DFT results

Crystal  Symmetry  System  Theory  Result
Ru2Co3Au3  P4mm  +2% uniaxial strain along [100], other dimensions held  DFT (PBEsol)  average nearest-neighbour interatomic distance 2.563 angstrom; min. Co–1NN distance 2.457 angstrom; first-shell Co bond distance (max.) 2.807 angstrom
CdPbSeTe  #156  constrained to the CdHgSeTe lattice  DFT (PBEsol)  average nearest-neighbour interatomic distance 2.633 angstrom; average Pb-site bond length (4 nearest neighbors) 2.818 angstrom
BiFe2P  #187  pressurized to 7.5 GPa  DFT (PBE)  average nearest-neighbour interatomic distance 2.377 angstrom
Sc2GaAl  Cmmm  on the lattice of Ti2GaAl  DFT (PBE)  average nearest-neighbour interatomic distance 2.806 angstrom; average Sc-site bond length (12 nearest neighbors) 2.826 angstrom
KSrZrNbO6  P4/nmm  +2.25% biaxial strain in the (001) plane, other dimensions held  r2SCAN meta-GGA  average nearest-neighbour interatomic distance 2.203 angstrom; min. K–1NN distance 2.916 angstrom; first-shell K bond distance (max.) 2.953 angstrom
Co2GeSi  P21  +3% shear strain between [001] and [010]  DFT (PBEsol)  average nearest-neighbour interatomic distance 2.317 angstrom; min. Si–1NN distance 2.287 angstrom; first-shell Si bond distance (max.) 2.839 angstrom
GeIrNiSi  #26  uniaxial ε_[001] = +3.6%, ε⊥ = 0  r2SCAN meta-GGA  average nearest-neighbour interatomic distance 2.384 angstrom; min. Ge–1NN distance 2.374 angstrom; first-shell Ge bond distance (max.) 2.855 angstrom
Ga4PbSi  #160  uniaxial ε_[0001] = +2%, ε⊥ = 0  DFT (PBEsol)  average nearest-neighbour interatomic distance 2.694 angstrom; min. Si–1NN distance 2.571 angstrom; first-shell Si bond distance (max.) 2.694 angstrom
HfPdSe4  #10  +3% biaxial strain in (100), no Poisson relaxation  rev-vdW-DF2  average nearest-neighbour interatomic distance 2.604 angstrom; min. Pd–1NN distance 2.572 angstrom; first-shell Pd bond distance (max.) 2.614 angstrom
Au2C3I  R-3m  on the lattice of Au2O3I  DFT (PBEsol)  average nearest-neighbour interatomic distance 2.145 angstrom; average C-site bond length (3 nearest neighbors) 2.112 angstrom
S4TaW  -  2D sheet  DFT (PBE)  average nearest-neighbour interatomic distance 2.436 angstrom; distance between the outermost atomic planes 3.138 angstrom; lattice constant a 3.272 angstrom; b-axis lattice constant 5.685 angstrom; average Ta-site bond length (6 nearest neighbors) 2.466 angstrom
AgBr (silver bromide)  #225  constrained to the AgCl lattice  DFT (PBEsol)  average nearest-neighbour interatomic distance 2.722 angstrom; average Br-site bond length (6 nearest neighbors) 2.722 angstrom